Computed values

## La2Rh4PtSb3 (P-4m2)
r2SCAN meta-GGA results
reflectance at 450 nm: 44 %
reflectance at 550 nm: 48 %
reflectance at 633 nm: 52 %
reflectance at 650 nm: 53 %

## C13H9CdNO4 (C2/c, No. 15)
r2SCAN+rVV10 results
atomic volume: 11 Å³/atom

## Rb2Zn(N3)4 (Pca21, No. 29)
r2SCAN meta-GGA results
hole effective mass along c: 13 m₀
hole mass along the a-axis: 31 m₀

## La2CoCuZn (P21/m, No. 11)
r2SCAN meta-GGA results
atomic volume: 22 Å³/atom

## YRh2Sn4 (Pnma, No. 62)
r2SCAN meta-GGA results
E_f: -0.6 eV/atom

## KFe3F9 (Amm2, No. 38)
r2SCAN+U results
net magnetic moment μ: 0.0 μB/atom

## Hf2Co (I4/mcm, No. 140)
r2SCAN meta-GGA results
magnitude of the Co spin magnetic moment with spin-orbit coupling: 0.73 μB

## Bi3SbTe2 (C2/c, No. 15)
r2SCAN+rVV10 results
number of 6s electrons per bismuth atom in filled states: 1.9
Bi 6s-band center vs. E_F (occupied states): -11.20 eV
number of 6p electrons per bismuth atom in filled states: 2.9
Bi 6p-band center vs. E_F (occupied states): -3.28 eV
number of 5s electrons per antimony atom in filled states: 1.7
Sb 5s-band center vs. E_F (occupied states): -9.35 eV

## Y3CuAg2 (P4/mmm, No. 123)
r2SCAN meta-GGA results
interband ε_2 at 3 eV: 5.6
interband ε_2 at 5 eV: 6.4

## Ta6Mo3Fe (P21/m, No. 11)
r2SCAN meta-GGA results
computed electronic band gap E_g with SOC included: 0.00 eV

## CaLa2NpN4 (Fmm2)
r2SCAN meta-GGA results
mean net atomic charge of Ca from Bader analysis: 1.46 e
mean net atomic charge of La from Bader analysis: 1.81 e
mean net atomic charge of Np from Bader analysis: 1.99 e
mean net atomic charge of N from Bader analysis: -1.77 e

## Rb3PO3S (R3c, No. 161)
r2SCAN meta-GGA results
mean net atomic charge of Rb from Bader analysis: 0.85 e
mean net atomic charge of P from Bader analysis: 3.38 e
mean net atomic charge of O from Bader analysis: -1.59 e
mean net atomic charge of S from Bader analysis: -1.17 e

## Pd3AgGa2 (P4/mmm, No. 123)
r2SCAN meta-GGA results
ρ × λ (worst axis): 12.7 ×10⁻¹⁶ Ω m²

## cobaltic sulfate (P-1, No. 2)
r2SCAN+U results
E_f: -1.4 eV/atom

## Tl2HgNpI6 (R3, No. 146)
r2SCAN+U results
number of 6s electrons per thallium atom in filled states: 2.0
occupied Tl 6s band center relative to the valence band maximum: -4.06 eV
number of 6p electrons per thallium atom in filled states: 0.9
number of 5d electrons per mercury atom in filled states: 10
occupied Hg 5d band center relative to the valence band maximum: -4.29 eV
number of 6d electrons per neptunium atom in filled states: 2.3

## CaLa2Zn2 (Cmcm)
r2SCAN meta-GGA results
average QTAIM atomic volume of Ca: 16.5 Å³
average QTAIM atomic volume of La: 31.1 Å³
average QTAIM atomic volume of Zn: 30.9 Å³

## SrSbAs (Cm, No. 8)
r2SCAN+rVV10 results
N(E_F) with SOC: 0.16 per eV per atom

## C4H12CuN2O6 (C2/c)
r2SCAN+rVV10 results
mean net atomic charge of N from Bader analysis: -1.18 e
mean net atomic charge of H from Bader analysis: 0.35 e
mean net atomic charge of Cu from Bader analysis: 1.18 e
mean net atomic charge of C from Bader analysis: 1.11 e
mean net atomic charge of O from Bader analysis: -1.24 e

## ZnIrAsO6 (P-31c)
r2SCAN meta-GGA results
log-log slope of magnetic moment versus volume: 0.31
bulk modulus (K): 147 GPa

## Ca2LaCu9 (R-3m, No. 166)
r2SCAN meta-GGA results
closest Cu–Cu contact distance: 2.50 Å
shortest La–Cu distance: 3.00 Å
shortest Ca–Cu distance: 3.04 Å

## MgRh4Zn2Sn (R-3m, No. 166)
r2SCAN meta-GGA results
N(E_F) with SOC: 0.30 per eV per atom

## Cs2KPuO5 (Immm, No. 71)
r2SCAN meta-GGA results
magnitude of the Pu spin magnetic moment with spin-orbit coupling: 1.03 μB

## Mg2Pt6B (P4/mmm, No. 123)
r2SCAN meta-GGA results
CIE L*: 87
CIELAB red-green coordinate a*: -2
CIELAB b*: 6
C*: 6

## Rb2Ba(CO3)2 (R-3m)
r2SCAN shifted to the HSE06 gap results
direct optical absorption onset E_onset at 1 μm⁻¹: 6.84 eV
computed energy difference ΔE (absorption onset minus band gap): 1.49 eV
direct optical absorption onset E_onset at 10 μm⁻¹: 7.78 eV
absorption coefficient at 589 nm from direct transitions: 0.00 per μm
ideal solar conversion efficiency of a 0.5 micron thick PV cell without phonon-assisted absorption: 0.0 %

## Rb3TlV2Cl9 (C2/m, No. 12)
r2SCAN+U+rVV10 results
energy above the ground-state hull: 65 meV/atom
mass per unit volume: 3.40 g/cm^3
formation energy with SOC: -1.754 eV/atom

## Eu2RhSbO7 (Imma, No. 74)
r2SCAN meta-GGA results
net magnetic moment μ: 1.1 μB/atom

## BaCu(PO4)Cl (P212121, No. 19)
r2SCAN meta-GGA results
shear modulus of elasticity: 33.2 GPa
tensile modulus: 84.5 GPa
Poisson ratio: 0.27
mass per unit volume: 4.40 g/cm^3
bulk modulus (K): 61.6 GPa
universal anisotropy factor A_U: 0.31

## Ca4RhPd (C2/c, No. 15)
r2SCAN meta-GGA results
real part of the dielectric function at 633 nm: -5.2
imaginary permittivity ε″ at 633 nm: 11

## Hf3Ru5B2 (P4/mbm, No. 127)
r2SCAN meta-GGA results
shortest Ru–B distance: 2.20 Å
shortest Hf–Ru distance: 2.69 Å
shortest Hf–B distance: 2.71 Å

## Pt3Cu3Zn2 (Pmmm, No. 47)
r2SCAN meta-GGA results
DOS at the Fermi level: 0.26 per eV per atom

## Sr2Y2Cu2O7 (Ima2, No. 46)
r2SCAN meta-GGA results
net magnetic moment μ: 0.0 μB/atom

## Er2CrS4 (Pca21, No. 29)
r2SCAN meta-GGA results
number of 5d electrons per erbium atom in filled states: 1.8
number of 3d electrons per chromium atom in filled states: 4.7
occupied Cr 3d band center relative to the valence band maximum: -2.09 eV
number of 3p electrons per sulfur atom in filled states: 4.8
occupied S 3p band center relative to the valence band maximum: -3.86 eV